Simulation summary

* rock-salt tin monophosphide (space group Fm-3m, cubic): RPBE + Boltzmann transport with electron-phonon scattering (remark: the same calculation in r2SCAN missed its lab check) electron-phonon resistivity ρ_e-ph at T = 295 K 10.8 μΩ·cm, λ_mfp at 295 K, from ρλ/ρ_e-ph 8.70 nm